Calculated properties

transition-state theory with Eckart tunneling on ωB97M-V//ωB97X-D3(BJ) gives the formation of Ru(CH2CHCH2)2(SiH2Cl)Cl from Ru(CH2CHCH2)2 and SiH2Cl2 by gas-phase oxidative addition (remark: this method missed its lab check on rates; overstated, as the saddle lies below the reactants; may be far slower at low pressure) a log10 of the per-collision reaction probability at 100 °C in the high-pressure limit of -0.4, a log10 of the per-collision reaction probability at 200 °C in the high-pressure limit of -1.5, a log10 of the per-collision reaction probability at 300 °C in the high-pressure limit of -2.4 and a log10 of the per-collision reaction probability at 400 °C in the high-pressure limit of -3.0.

transition-state theory with Eckart tunneling on ωB97M-V//ωB97X-D3(BJ) gives the gas-phase protolysis W(CH3O)2Br3 + CH3OH → W(CH3O)3Br2 + HBr (remark: this method missed its lab check on rates; overstated, as the saddle lies below the reactants; strong spin-orbit coupling is left out) a log10 of the per-collision reaction probability at 100 °C in the high-pressure limit of -4.6, a log10 of the per-collision reaction probability at 200 °C in the high-pressure limit of -4.8, a log10 of the per-collision reaction probability at 300 °C in the high-pressure limit of -4.9 and a log10 of the per-collision reaction probability at 400 °C in the high-pressure limit of -5.0.

transition-state theory with Eckart tunneling on ωB97M-V//ωB97X-D3(BJ) gives the vapor-phase conversion of HfI4 and GeH4 into HfHI3 and GeH3I by exchange of ligands (remark: not checked against measurements) a log10 of the per-collision reaction probability at 100 °C in the high-pressure limit of -21.5, a log10 of the per-collision reaction probability at 200 °C in the high-pressure limit of -17.8, a log10 of the per-collision reaction probability at 300 °C in the high-pressure limit of -15.4 and a log10 of the per-collision reaction probability at 400 °C in the high-pressure limit of -13.6.

transition-state theory with Eckart tunneling on ωB97M-V//ωB97X-D3(BJ) predicts that the gas-phase silylation MoOF4 + Si2Cl6 → MoO(SiCl3)F3 + SiCl3F (remark: not checked against measurements) has a log10 of the per-collision reaction probability at 100 °C in the high-pressure limit of -27.0, a log10 of the per-collision reaction probability at 200 °C in the high-pressure limit of -22.6, a log10 of the per-collision reaction probability at 300 °C in the high-pressure limit of -19.6 and a log10 of the per-collision reaction probability at 400 °C in the high-pressure limit of -17.5.